First-principles data

[hybrid DFT (HSE06)] AlN, Al-site Zn next to Al-site Be, charge +1, spin 3/2, about Cs symmetry, nucleus: N with 3 Al at 1.90 to 1.93 Å and 1 Zn at 2.11 Å, 5.29 Å from the atom with the most spin (remark: a lower, rearranged state exists; a state with opposed spins is lower; the ground state is unsure): net p spin on the atom (in its PAW sphere) = 0.373 electrons
[hybrid DFT (HSE06)] cubic Y₂O₃ in Ia3̄, no. 206, O-site N next to O-site N, charge -1, spin 1/2, about C2 symmetry, nucleus: N with 4 Y at 2.25 to 2.35 Å, part of the defect and with the most spin, mean of 2 alike (remark: this charge is never the stable one): net p spin on the atom (in its PAW sphere) = 0.315 electrons
[hybrid DFT (HSE06)] GaN, F interstitial next to Ga-site Li, charge -2, spin 1/2, about Cs symmetry, nucleus: N with 4 Ga at 1.93 to 1.97 Å, 2.76 Å from the atom with the most spin: net p spin on the atom (in its PAW sphere) = 0.048 electrons
[hybrid DFT (HSE06)] α-quartz SiO₂, K interstitial next to Si-site Ge, charge 0, spin 1/2, about C1 symmetry, nucleus: O with 1 Si at 1.59 Å and 1 Ge at 1.84 Å, 1.84 Å from the atom with the most spin (remark: this charge is never the stable one): net p spin on the atom (in its PAW sphere) = 0.133 electrons
[hybrid DFT (HSE06)] c-BN, N on the B site, charge -1, spin 1/2, about Cs symmetry, nucleus: N with 4 B at 1.54 to 1.57 Å, 2.38 Å from the atom with the most spin, mean of 2 alike: net p spin on the atom (in its PAW sphere) = 0.012 electrons
[hybrid DFT (HSE06)] β-Ga₂O₃, O-site N next to Ga-site Mg, charge +3, spin 1/2, on the O site with 3 Ga at a mean 1.91 Å and the Ga site with 6 O at a mean 2.00 Å, about C1 symmetry, nucleus: N with 2 O at 1.34 Å and 1 Ga at 2.17 Å, part of the defect and with the most spin: net p spin on the atom (in its PAW sphere) = 0.457 electrons
[hybrid DFT (HSE06)] HfZrO₄ in Pc, no. 7, O-site N next to Hf-site Al, polar orthorhombic phase, Hf and Zr in alternate (001) planes, charge +1, spin 1/2, on the O site with 2 Hf and 1 Zr at a mean 2.11 Å, about C1 symmetry, nucleus: O with 2 Zr at 2.03 to 2.15 Å and 1 Hf at 2.09 Å, 2.61 Å from the atom with the most spin: net p spin on the atom (in its PAW sphere) = 0.024 electrons
[hybrid DFT (HSE06)] alpha-Al₂O₃ in R3̄c, no. 167, H interstitial next to Al-site Zn, charge +2, spin 1, about C1 symmetry, nucleus: O with 4 Al at 1.88 to 2.03 Å, 4.46 Å from the atom with the most spin: net p spin on the atom (in its PAW sphere) = 0.148 electrons
[hybrid DFT (HSE06)] monoclinic ZrO₂, Zr-site Ta next to Zr-site Ge, charge 0, spin 1/2, about C1 symmetry, nucleus: O with 3 Zr at 2.10 to 2.22 Å, 2.42 Å from the atom with the most spin (remark: this charge is never the stable one): net p spin on the atom (in its PAW sphere) = 0.042 electrons
[hybrid DFT (HSE06)] ZnO, Zn-site Pt, charge -1, spin 1/2, about Cs symmetry, nucleus: O with 3 Zn at 1.95 Å and 1 Pt at 2.29 Å, 2.29 Å from the atom with the most spin: net p spin on the atom (in its PAW sphere) = 0.112 electrons
[hybrid DFT (HSE06)] orthorhombic HfO₂ in Pca2₁, no. 29, Hf-site In, charge -2, spin 1/2, about C1 symmetry, nucleus: O with 2 Hf at 2.03 Å and 1 In at 2.15 Å, 2.15 Å from the atom with the most spin (remark: this charge is never the stable one; the electron may be partly the host's own): net p spin on the atom (in its PAW sphere) = 0.042 electrons
[hybrid DFT (HSE06)] hexagonal La2O3 in P-3m1, Mn on La's site, charge 0, spin 2, about C1 symmetry, nucleus: O with 3 La at 2.28 to 2.34 Å, 3.15 Å from the atom with the most spin: net p spin on the atom (in its PAW sphere) = 0.010 electrons